Simulation summary

crystal  space group  theory  Drude plasma frequency [eV]  root mean square (RMS) electron velocity on the Fermi surface [×10⁵ m/s]  ρ0λ product [×10⁻¹⁶ Ω m²]  minimum unscreened plasma frequency [eV]  largest principal plasma frequency [eV]  ρλ product along the best axis [×10⁻¹⁶ Ω m²]
tetragonal Y2GeSe  I41/amd  r2SCAN+rVV10  1.79  5.02  80.6  1.75  1.88  73.8
tetragonal SrCaRu2Ge2  P4mm  r2SCAN meta-GGA  1.74  2.97  50.7  0.87  2.05  38.1
monoclinic Zr2Cu  C2/m  r2SCAN meta-GGA  2.97  2.66  16.0  2.31  3.42  12.0
Sc4Ag3Ga2  C2/m  r2SCAN meta-GGA  3.10  3.26  17.8  2.67  3.78  12.1